Compound & Symmetry & System & Method & Result \\
\hline
trigonal SrPbTeO$_{6}$ & P312 & +3% shear deformation between [0001] and [11-20] & MACE-MPA-0+D3(BJ) (machine-learned potential) & strain energy E$_{s}$ 1.412 meV/atom; shear component of the stress tensor 0.944 GPa \\
monoclinic In$_{5}$Ga & C2/m & - & BEEF-vdW & density of states N(E) averaged over approximately E$_{F}$ ± 0.2 eV 0.406 states/eV per atom \\
monoclinic CdZn$_{3}$S$_{3}$Te & Cm & under uniaxial strain of +1.5% in the [100] direction & HSE06 hybrid DFT & unit-cell parameter a 15.28 Å; unit-cell edge length b 3.997 Å; c-axis length 6.999 Å; density ρ 4.694 g/cm^3; average nearest-neighbor distance 2.438 Å; shortest Te–neighbor distance in the first coordination shell 2.576 Å \\
rhombohedral NbCo$_{3}$Si$_{4}$ & R3 & - & PBEsol+DMFT & maximum long-time d-shell magnetic moment in the paramagnetic phase 0.181 Bohr magnetons; largest unscreened (instantaneous) d-shell local moment 1.724 Bohr magnetons; quasiparticle mass enhancement factor m*/m$_{b}$ 1.305 \\